Simulation summary

According to LAK, InAlAsSb (R3m) has a density of states N(E) averaged over approximately EF ± 0.4 eV of 0.406 states/eV per atom.